Simulation summary

Sr$_4$Cu$_2$O$_7$ (C2/m), temperature: 300
functional: r2SCAN+U
r²SCAN+U Boltzmann transport lattice thermal conductivity κ$_{lat}$ along [001] at 300 K: 2.62 W/mK

Ca$_2$MgCl$_6$ (C2/m), temperature: 300
functional: r2SCAN+U+rVV10
r²SCAN+U Boltzmann transport lattice thermal conductivity κ$_{lat}$ along [001] at 300 K: 1.79 W/mK